We ran DFT (PBEsol) on the (110) surface of W3Cr2 (P4/mmm) (thickness t = 8.6 Å) and found that its density of states within about 0.2 eV of the Fermi level is 0.981 states/eV per atom.
When ErCu2In (Fm-3m) is calculated with TM, the density of states within about 0.4 eV of the Fermi level is 1.296 states/eV per atom, the spin polarisation near the Fermi level is -71.00 % and the largest spin moment on one atom is 2.778 μB.
When Y2FeCo3 (P63/mmc) is calculated with SevenNet-l3i5 (machine-learned potential) (remark: without LO-TO splitting), the highest zone-center phonon is 222 cm-1.
We ran vdW-DF on Bi at the Sb position in CaPtSb (Pnma) (1 out of 8) and found that its density of states within about 0.4 eV of the Fermi level is 0.394 states/eV per atom.
When Y6AuAg5 (P2/m) is calculated with hybrid DFT (HSE06), the density of states within about 0.4 eV of the Fermi level is 0.533 states/eV per atom.
When the (110) surface of NbW2Si6 (I4/mmm) (6.8 Å film) is calculated with DFT (PBEsol), the work function is 4.26 eV.
We ran DFT (LDA) on CaY2Pd (P4/mmm) and found that its density of states within about 0.2 eV of the Fermi level is 1.205 states/eV per atom.
We ran N12-SX on a neutral S vacancy (site 2 of 4) in a sheet of ScPS4 (36-atom cell) (remark: doubtful) and found that its electron affinity is 4.03 eV.